1. O3 S3 W2 (space group Cmm2), at 1 GPa: rev-vdW-DF2 lattice parameter a 7.297 Å, length of lattice vector b 9.204 Å, lattice parameter c 4.993 Å, density ρ 5.070 g/cm³, average nearest-neighbor distance ⟨dNN⟩ 1.992 Å, shortest O–neighbor distance in the first coordination shell 1.726 Å
2. Mo1 Se8 W3 (space group P-6m2), +3% uniaxial strain along [11-20]: GFN1-xTB (tight binding) reciprocal of the direction-averaged inverse hole effective mass 0.762 m0, strain energy per atom 7.954 meV/atom, σ (uniaxial, tension positive) 4.293 GPa
3. Cd3 S4 Zn1 (space group P3m1): PW91 cell volume per atom 24.4 Å^3/atom
4. Ni3 Pt1 (space group P2/m), at 12 GPa: revTPSS magnetic moment 0.51 μB per atom; vs expt.: Ni0.75Pt0.25 (alloy) at ambient pressure: saturation moment per atom 0.44 μB
5. Li2 O1 (space group Pn-3m): RPBE (remark: doubtful: the cell is unstable against strain in DFT) C11 43.93 GPa, C12 48.84 GPa, C44 29.08 GPa
6. ScInN2 (space group Pna21): rev-vdW-DF2 (remark: doubtful) reciprocal of the direction-averaged inverse hole effective mass 2.704 m0
7. B4 N1 P3 (space group P-43m): r²SCAN incompressibility 196 GPa
8. TaMo3S5Se3 (space group P3m1), +1% biaxial strain in the (0001) plane: DFT-LDA calculated band gap 0.00 eV
9. Mn2 Sb1 (space group P4/nmm), spins ferromagnetic: r²SCAN magnetic moment 2.19 μB per atom; vs expt.: Mn2 Sb1 (P4/nmm): saturation moment per atom 0.624 μB
10. Al1 In2 Sb3 (space group I-4m2): r²SCAN lattice parameter a 4.546 Å, lattice parameter c 19.27 Å, density ρ 5.184 g/cm³, average nearest-neighbor distance ⟨dNN⟩ 2.763 Å, shortest Al–neighbor distance in the first coordination shell 2.706 Å, maximum distance from Al to its first-shell neighbors 2.706 Å
11. cubic perovskite SrTiO3, +2.4% biaxial strain in the (001) plane: GGA-PBEsol strain energy per atom 15.14 meV/atom, mean biaxial stress (tension positive) 8.338 GPa
12. CsCl-type HgMn (space group Pm-3m), +0.5% uniaxial strain along [001]: GGA-PBEsol density ρ 12.55 g/cm³, average nearest-neighbor distance ⟨dNN⟩ 2.800 Å, shortest Mn–neighbor distance in the first coordination shell 2.800 Å, maximum distance from Mn to its first-shell neighbors 2.800 Å, mean transverse strain ε_trans -0.252 %
13. rocksalt SnSe (space group Fm-3m), -2% biaxial strain in the (001) plane: PET-OMat-S (machine-learned potential) strain energy per atom 9.389 meV/atom, mean biaxial stress (tension positive) -2.872 GPa
14. Mg1 O4 Zn3 (space group Amm2), -2.4% uniaxial strain along [010]: r²SCAN maximum distance from O to its first-shell neighbors 1.981 Å, mean transverse strain ε_trans 0.864 %
15. ZrTiSi4 (space group Amm2), -0.5% uniaxial strain along [010]: GGA-PBEsol cell volume per atom 15.3 Å^3/atom
16. Co1 Cu3 (space group Cmmm): MEAM (force field) cell volume per atom 11.8 Å^3/atom
17. Al3 As1 Sb2 (space group P3m1): revTPSS calculated band gap 0.62 eV
18. antifluorite Rb2Te (space group Fm-3m): GGA-PBE static εr 6.2
19. Ir1 Li2 O3 (space group C2/m), +1% uniaxial strain along [001]: vdW-DF-cx cell volume per atom 13.0 Å^3/atom
20. 1T-PdS2: rev-vdW-DF2 in-plane ρ0 × λ (⊥ c) 19.78 10⁻¹⁶ Ω m², c-axis resistivity scaling figure of merit (ρ0λ) 22.45 10⁻¹⁶ Ω m²
21. high quartz (SiO2), +0.5% uniaxial strain along [0001]: non-SCC DFTB (tight binding) strain energy per atom 0.099 meV/atom, σ (uniaxial, tension positive) 0.491 GPa
22. Hf1 P2 Sr1 (space group R-3m), at 1.5 GPa: r²SCAN density of states within about 0.2 eV of the Fermi energy 0.112 states/eV per atom
23. antifluorite Rb2Se (space group Fm-3m): PBEsol+D3(BJ) calculated Eg (direct) 1.992 eV
24. Cu2 Li3 O6 Sb1 (space group C2/m): DFT-LDA cell volume per atom 9.3 Å^3/atom
25. Al1 Ga1 N2 (space group P3m1), +3% biaxial strain in the (0001) plane, other dimensions held: vdW-DF2 calculated Eg (direct) 2.553 eV
26. Ni1 W3 (space group Pm-3m): SCAN density of states within about 0.2 eV of the Fermi energy 0.716 states/eV per atom, mean Fermi velocity ⟨vF⟩ 5.521 10⁵ m/s
27. Hf1 N4 Zr3 (space group C2/m): r²SCAN shortest Zr–neighbor distance in the first coordination shell 2.285 Å, maximum distance from Zr to its first-shell neighbors 2.322 Å
28. HfSi3C2Ge2 (space group P3m1), at 12 GPa: r²SCAN density of states within about 0.2 eV of the Fermi energy 0.373 states/eV per atom
29. NaLiMn2O4 (space group P2): GGA-PBEsol electron effective mass 1.63 m0
30. O3 Pb1 Ru1 (space group R3m): PET-OMat-S (machine-learned potential) cell volume per atom 12.8 Å^3/atom
31. Ba2OTe (space group R-3m), +0.75% biaxial strain in the (11-20) plane: GGA-PBE lattice parameter c 22.66 Å, density ρ 5.546 g/cm³, average nearest-neighbor distance ⟨dNN⟩ 3.027 Å, shortest Te–neighbor distance in the first coordination shell 3.390 Å, maximum distance from Te to its first-shell neighbors 3.413 Å, out-of-plane strain ε⊥ for the (11-20) orientation -1.095 %
32. Ag1 Au1 (space group P63/mmc): MACE-MPA-0 (machine-learned potential) cell volume per atom 21.7 Å^3/atom